DFT results

Task: estimate the DFT-PBEsol result for Cs2NaLiSe2 (P-4m2).
Answer: a 4.813 Å, unit cell dimension c 7.925 Å, density 4.104 g/cc, mean NN distance 3.091 Å and Se–neighbour distance averaged over the 4 closest atoms 2.823 Å

Task: estimate the DFT-PBEsol result for the (101) facet of intermetallic Y2ScCu3 (P4/mmm, #123) (9.6 Å thin film).
Answer: E_surf 1.60 J m⁻²

Task: estimate the HSE12s result for a neutral yttrium-on-magnesium antisite defect (Y_Mg) in intermetallic MgY4AuZn2 (R-3m, #166) (32-atom simulation cell).
Answer: density of states within about 0.4 eV of the Fermi energy 0.636 states/eV per atom

Task: estimate the DFT-HSE06 result for RhNiP (rhodium nickel phosphide) (P4/nmm, #129).
Answer: computed energy band gap 0.00 eV

Q: What does DFT (LDA) give for a neutral tin vacancy (V_Sn) in La5Sn2O12 (lanthanum tin oxide) (C2/m, #12) (38-atom simulation cell)?
A: The density of states within about 0.4 eV of the Fermi energy is 0.824 states/eV per atom.

Task: estimate the PET-OMat-S (machine-learned potential) result for a neutral strontium vacancy (V_Sr) in SrSc2Te4 (strontium scandium telluride) (P2_1/m, #11) (28-atom cell, chemical potentials of the pure elements).
Answer: energy of formation 4.10 eV

Q: What does DFT-r2SCAN give for Sn2Ba2S5O (I4/mmm, #139) (remark: doubtful: the cell and its end members may not have kept one structure)?
A: The E_mix (ref. BaSnO3 and BaSnS3, both Pm-3m) is 42.70 meV atom⁻¹.

Task: estimate the DFT-PBEsol result for the (11-20) surface of rhombohedral BaBiO3 (R-3) (6.2 Å film).
Answer: E_surf 0.67 J m⁻²

Task: estimate the PET-OMat-S (machine-learned potential) result for the (10-10) surface of V2Fe (P-3m1) (14.0 Å film).
Answer: E_surf 2.99 J m⁻²

Q: What does DFT-r2SCAN give for a cadmium substitutional on sodium (Cd_Na) in sodium hexatitanate (C2/m, #12) (substituted fraction x = 1/4)?
A: The a is 14.97 Å, the lattice parameter b is 3.725 Å, the unit cell dimension c is 9.262 Å, the avg. dopant–NN distance (4 neighbors) is 2.285 Å and the change in average atomic volume is -0.275 %.

Q: What does DFT-r2SCAN give for the (010) facet of orthorhombic dichromium boride (3.6 Å thin film)?
A: The density of states within about 0.2 eV of the Fermi energy is 0.867 states/eV per atom.

Q: What does WC give for Al4GaBN6 (P3, #143)?
A: The computed largest spacing between adjacent energy levels near the Fermi level is 3.848 eV and the computed electronic gap between occupied and empty levels is 3.848 eV.

Task: estimate the DFT-PBEsol result for a neutral N vacancy (site 1 of 2) in In6N2P3Sb (Pm) (24-atom cell).
Answer: density of states within about 0.4 eV of the Fermi energy 0.174 states/eV per atom

Task: estimate the AM05 result for a neutral tantalum vacancy (V_Ta) (site 2 of 4) in NbTa4CN4 (P3m1, #156) (40-atom cell, chemical potentials of the pure elements) (remark: doubtful: it includes the strain energy of another functional's geometry).
Answer: energy of formation 4.12 eV

Q: What does DFT-PBEsol give for a (11-20)-oriented slab of intermetallic CaCu2Al (~10 Å thick, outermost Al replaced by Ga)?
A: The density of states within about 0.2 eV of the Fermi energy is 0.572 states/eV per atom.

Task: estimate the WC result for a 2D slab of SnGe5S6 (remark: doubtful: it includes the strain energy of another functional's geometry).
Answer: formation energy per atom -0.25 eV atom⁻¹

Q: What does DFT-r2SCAN give for a neutral Pd-on-Au antisite (site 2 of 2) in PdAu4Ag5 (P4/mmm) (40-atom cell)?
A: The mean outward relaxation of the nearest neighbours around the defect is -0.020 Å and the largest atomic shift in the host crystal is 0.032 Å.

Q: What does DFT-r2SCAN give for the (010) surface of In2B2PAs3 (Cm) (9.3 Å film)?
A: The mean NN distance is 2.177 Å, the z_max − z_min of the slab's atomic positions is 8.663 Å and the minimum interatomic distance is 1.921 Å.

Task: estimate the DFT-HSE06 result for the (100) facet of Sc2Mn2Ga2C (scandium manganese gallium carbide) (C2/m, #12) (13.0 Å thin film).
Answer: computed energy band gap 0.00 eV

Q: What does DFT-HSE06 give for the (111) facet of L12 zirconium trialuminide (9.4 Å thin film)?
A: The density of states within about 0.2 eV of the Fermi energy is 0.261 states/eV per atom.

Task: estimate the TM result for Os2O2Br3Cl (C2, #5) (remark: doubtful: it includes the strain energy of another functional's geometry).
Answer: E_mix (ref. OsOCl2 and OsOBr2, both Immm) 2.238 meV atom⁻¹

Task: estimate the r2SCAN+rVV10 result for the neutral oxygen self-interstitial (O_i) in RaPtBiO6 (radium platinum bismuth oxide) (P312, #149) (27-atom cell, chemical potentials of the pure elements).
Answer: energy of formation 2.97 eV

Q: What does DFT-r2SCAN give for a silver substitutional on aluminum (Ag_Al) in aluminum nitride (substituted fraction x = 1/36)?
A: The substitution energy E_sub is 8.29 eV.

Q: What does DFT-PBEsol give for the (100) facet of Ag2Cs3Cl3Br2 (I4/mmm, #139) (7.7 Å thin film)?
A: The E_surf is 0.16 J m⁻².